First-principles data

a single Ag adatom on Au(111) under 3% of biaxial compression; RPBE (remark: the same calculation in r2SCAN+rVV10 missed its lab check on metal adatoms); adatom adsorption energy, E<sub>ads</sub> = E(slab+atom) − E(slab) − E(atom) -1.638 eV
W/Pt(111) (single adatom, 3% biaxial tensile strain); DFT-PBEsol (remark: the same calculation in r2SCAN+rVV10 missed its lab check on metal adatoms; the adatom is metastable, as it's lower once it enters or rearranges the surface); adatom adsorption energy, E<sub>ads</sub> = E(slab+atom) − E(slab) − E(atom) -7.793 eV
H adatom on clean wz-ZnO(10-10), single-adatom limit; r²SCAN+rVV10 (remark: not checked against measurements; may depend on the cell and k-mesh); adatom adsorption energy, E<sub>ads</sub> = E(slab+atom) − E(slab) − E(atom) -2.351 eV
individual N atom on the (110) surface of Al; RPBE (remark: not checked against measurements); adatom adsorption energy, E<sub>ads</sub> = E(slab+atom) − E(slab) − E(atom) -5.862 eV